Simulation summary

According to PET-MAD-S 1.6 (machine-learned potential), a neutral Pd vacancy (site 2 of 2) in Mg4Pd3Au (R-3m) (32-atom cell, from the pure elements) has a defect formation enthalpy ΔHf of 1.33 eV.